## underdense amorphous InGaZnO4 of density 5.53 g/cm³, O atom (bonded to 2 In, 1 Ga and 1 Zn; 3.45 Å from the defect) at an O vacancy (charge +2; the missing O was bonded to 1 In, 2 Ga and 1 Zn; nearest metals Ga at 2.1 Å, Ga at 2.2 Å, In at 2.5 Å, Zn at 2.8 Å and Ga at 3.7 Å)
HSE06 on r²SCAN geometries results
remark: such values missed their lab check; a learned potential made the glass
C_Q (e²qQ/h) of ¹⁷O: 4.78 MHz